Formula  System  Method  Remark  Result
Si(111) terminated with one H per outermost Si atom  etch step (*Si)GeCl3 + H(g) → *Si• + GeHCl3(g) (H• breaking the last Ge-Si back bond, from the Ge side), 1.15 nm² cell  r2SCAN+rVV10  the saddle covers only a later part of the step  germanium-hydrogen distance in the transition-state geometry, for the bond that forms 1.52 Å; Ge-Si separation at the saddle point (bond broken in the reaction) 2.80 Å; lower bound on the imaginary frequency of the transition state 286 cm-1
H-covered Si₀.₅Ge₀.₅(100) surface (2×1, 1 H on each dimer atom)  etch step (*Si)GeH3 + *Si-H → *Si + *Si + GeH4(g) (GeH4 leaving, with a neighbour's H; once the site has reacted with 2 H2), at the Ge that starts bonded to H at 1.53, H at 1.53, H at 1.54 and Si at 2.39 Å, whose 2.39 Å bond breaks, 1.22 nm² cell  r2SCAN+rVV10  one random arrangement of the alloy  Ge-H distance at the transition state (a bond that the reaction forms) 1.62 Å; scissile Si–H bond length in the transition structure 2.02 Å; scissile Ge–Si bond length in the transition structure 3.26 Å; lower bound on the imaginary frequency of the transition state 270 cm-1